First-principles data

When Y$_{5}$Te$_{7}$ in C2/m, monoclinic is calculated with r2SCAN+rVV10, the ρλ along the worst axis is 258 ×10⁻¹⁶ Ω m².
When La$_{3}$IrSe$_{2}$ in Fddd, orthorhombic is calculated with r2SCAN+rVV10, the density of electronic states at ε$_{F}$ is 0.58 per eV per atom.
We ran HSE06 hybrid DFT on Ca$_{2}$NiAsN in P4/mmm, tetragonal and found that its largest absolute integrated magnetization in any Ni atomic sphere is 1.01 Bohr magnetons and its largest absolute integrated magnetization in any N atomic sphere is 0.27 Bohr magnetons.
We ran r2SCAN meta-GGA on CaAg$_{5}$ in F$\bar{4}$3m, cubic and found that its interband ε$_{2}$ at 3 eV is 3.1 and its interband ε$_{2}$ at 5 eV is 3.6.
When TlRuTeO6 in P312 is calculated with r2SCAN meta-GGA, the average spin moment per Ru atom including induced moments is 2.89 Bohr magnetons.
When SrZrGe$_{2}$O$_{7}$ in C2, monoclinic is calculated with r2SCAN meta-GGA, the stiffness coefficient c$_{44}$ is 65.3 GPa, the stiffness coefficient c$_{55}$ is 76.8 GPa, the stiffness coefficient c$_{66}$ is 47.5 GPa, the stiffness coefficient c$_{15}$ is -3.9 GPa, the stiffness coefficient c$_{25}$ is 39.5 GPa and the stiffness coefficient c$_{35}$ is 23.3 GPa.
When RbMoO2F3 in Imma is calculated with r2SCAN shifted to the HSE06 gap, the direct absorption edge (α = 1 μm⁻¹) is 5.50 eV, the theoretical onset–gap separation (E$_{onset}$ − E$_{gap}$) is 0.35 eV, the direct absorption edge (α = 10 μm⁻¹) is 5.56 eV, the direct absorption coefficient at 589 nm is 0.00 per μm and the ideal solar cell efficiency for a 0.5 μm thick absorber with direct absorption only is 0.0 %.
We ran r2SCAN meta-GGA on Sc$_{2}$Al$_{3}$Ge in R$\bar{3}$m, rhombohedral and found that its Re(ε) at 633 nm is 2.9 and its absorptive part ε$_{2}$ of the complex permittivity for 633 nm light is 35.
When CeInGa$_{2}$I$_{6}$ in R3, rhombohedral is calculated with HSE06 hybrid DFT, the theoretical minimum vertical gap between the valence and conduction bands is 2.87 eV.
We ran r2SCAN+U shifted to the HSE06 gap on KFeP$_{2}$O$_{7}$ in P2$_{1}$/c, monoclinic and found that its n (λ = 589 nm, E at 12° to a) is 1.67, its refractive index n$_{b}$ at 589 nm is 1.71 and its index of refraction at 589 nm for light polarized 28° from the c-axis is 1.71.
When Y$_{2}$Co$_{3}$P$_{4}$ in P$\bar{4}$m2, tetragonal is calculated with r2SCAN meta-GGA, the enthalpy of formation is -1.05 eV atom⁻¹.
We ran r2SCAN meta-GGA on AlN in P4$_{2}$/mnm, tetragonal and found that its pressure derivative of the band gap is 34.9 meV/GPa, its theoretical V(dE_g/dV) is -6.87 eV, its theoretical change in the smallest direct energy gap per unit volumetric strain is -6.89 eV and its bulk modulus −V(∂P/∂V) is 197 GPa. Experimentally, AlN (P63mc) has a bulk modulus of 205 GPa. Experimentally, AlN (wurtzite, P63mc) has a pressure slope of the gap of 49 meV/GPa.
When Cu2MgAsSe4 in I-42m is calculated with r2SCAN meta-GGA, the R at λ = 450 nm is 30 %, the R at λ = 550 nm is 35 %, the R at λ = 633 nm is 31 % and the R at λ = 650 nm is 30 %.
When C$_{7}$H$_{5}$FO$_{2}$ in P2$_{1}$/c, monoclinic is calculated with r2SCAN+rVV10, the closest H–O contact distance is 1.02 angstrom, the closest C–H contact distance is 1.08 angstrom, the closest C–O contact distance is 1.23 angstrom, the closest C–F contact distance is 1.35 angstrom and the nearest-neighbour C–C distance is 1.38 angstrom.
When NaAgF$_{4}$ in I4/mcm, tetragonal is calculated with r2SCAN meta-GGA, the stiffness coefficient c$_{11}$ is 66.1 GPa, the stiffness coefficient c$_{12}$ is 30.4 GPa, the stiffness coefficient c$_{13}$ is 27.0 GPa, the stiffness coefficient c$_{33}$ is 78.3 GPa, the stiffness coefficient c$_{44}$ is 21.8 GPa and the stiffness coefficient c$_{66}$ is 29.1 GPa.
When Sr$_{2}$ScRh$_{4}$Sb$_{3}$ in P$\bar{4}$m2, tetragonal is calculated with r2SCAN meta-GGA, the mean net atomic charge of Sr from Bader analysis is 1.38 e, the mean net atomic charge of Sc from Bader analysis is 1.49 e, the mean net atomic charge of Rh from Bader analysis is -0.94 e and the mean net atomic charge of Sb from Bader analysis is -0.17 e.